Computed values

| Formula | Space group | Functional | Remark | Heat of formation [eV/atom] |
|---|---|---|---|---|
| Mg2ScZn | P4mm | DFT-PBEsol | - | -0.13 |
| ordered Ta0.5Nb0.5WRu2Co4 | I4mm | SevenNet-0 (machine-learned potential) | - | -0.11 |
| BeCdSe2 | Pna21 | DFT-PBEsol | - | -0.66 |
| PrAlH6 | R-3m | DFT-PBEsol | - | -0.35 |
| Fe3Ni3Pt8In2 | Fmm2 | OFR2 | doubtful: it includes the strain energy of another functional's geometry | -0.26 |
| Ti5MoCu2 | I4/mmm | DFT-r2SCAN | - | -0.06 |
| In8Bi3P5 | C2 | PET-OMat-S (machine-learned potential) | - | -0.02 |
| MgV4S8 | F-43m | DFT-PBEsol | - | -1.03 |
| Ta4WCr | P4/mmm | DFT-HSE06 | doubtful: it includes the strain energy of another functional's geometry | 0.11 |
| Mg3VRh4 | R-3m | PET-OMat-S (machine-learned potential) | - | -0.50 |
| ordered Sn0.6Si0.2Ge0.2 | R3m | vdW-DF2 | doubtful: it includes the strain energy of another functional's geometry | 0.17 |
| Ga5N2P3 | Imm2 | r²SCAN+D3(BJ) | - | -0.41 |
| Ca5Ga | P4/mmm | DFT-HSE06 | doubtful: it includes the strain energy of another functional's geometry | -0.14 |
| MgAg3In3 | R-3 | DFT-PBEsol | - | -0.08 |
| Ba2Pt2Al3 | C2/m | PET-MAD-S 1.6 (machine-learned potential) | - | -0.86 |
| PdNi4 | I4/m | SevenNet-l3i5 (machine-learned potential) | - | 0.02 |